PBEsol gives TaWB in Cmcm (remark: without LO-TO splitting) an ω_max(Γ) of 621 cm⁻¹.